First-principles data

Within HSE06@PBE, InGaAlP3 in Imm2 is found to have a theoretical energy gap of 2.15 eV.
Within r2SCAN meta-GGA, WMoPt2 in Pm, #6 (uniaxial strain ∥ [001]: +4.5%) is found to have a theoretical energy gap of 0.00 eV.
Within DFT (PBEsol), a freestanding sheet of germanium monoselenide (uniaxial strain of +0.75% parallel to the shortest primitive vector) is found to have a theoretical energy gap of 0.88 eV.
Within HSE03, SrMg2SnH8 in P-3m1, #164 is found to have a theoretical energy gap of 1.60 eV.